Q: What does PBEsol on HSE06 geometries give for La on Hf's site next to Zr on Hf's site in HfO2 [Pca21] (charge 0, spin 1/2, about C1 symmetry, nucleus: O with 3 Hf at 2.11 to 2.24 Å and 1 La at 2.43 Å, 4.66 Å from the atom with the most spin) (remark: a lower, rearranged state exists; the electron may be partly the host's own)?
A: The ¹⁷O Fermi contact term is -2.77 MHz, the electron–nuclear dipolar coupling constant T for ¹⁷O (A∥ = A_iso + 2T) is -5.51 MHz, the ¹⁷O NQCC is -1.33 MHz and the integrated spin magnetization in the atom's Voronoi volume is 0.034 electrons.

Task: estimate the HSE06 result for Re on Al's site in alpha-Al2O3 [R-3c] (charge +2, spin 1, about C1 symmetry, nucleus: O with 3 Al at 1.91 to 2.10 Å and 1 Re at 1.99 Å, 1.99 Å from the atom with the most spin).
Answer: ¹⁷O Fermi contact term -1.84 MHz, electron–nuclear dipolar coupling constant T for ¹⁷O (A∥ = A_iso + 2T) -3.69 MHz, ¹⁷O NQCC 3.38 MHz, electric field gradient asymmetry parameter 0.40, integrated spin magnetization in the atom's Voronoi volume 0.050 electrons and atomic p spin population ρp (PAW sphere) 0.022 electrons

Task: estimate the r²SCAN on HSE06 geometries result for a N-for-O substitution next to a Sc-for-Zr substitution in monoclinic O2Zr [P2_1/c] (charge +1, spin 1/2, on the O site with 3 Zr at a mean 2.09 Å, about C1 symmetry, nucleus: O with 2 Zr at 2.03 to 2.12 Å and 1 Sc at 2.12 Å, 2.65 Å from the atom with the most spin) (remark: in a test radical the isotropic part was over 25% off the all-electron value).
Answer: ¹⁷O Fermi contact term -6.58 MHz and electron–nuclear dipolar coupling constant T for ¹⁷O (A∥ = A_iso + 2T) -4.04 MHz